compound & space group & theory & remark & mixing energy relative to GaAlNAs and GaBNAs in the P3m1 structure [meV atom⁻¹] \\
\hline
Ga2AlBN2As2 & Pm, No. 6 & PBE & doubtful: it includes the strain energy of another functional's geometry & 46.09 \\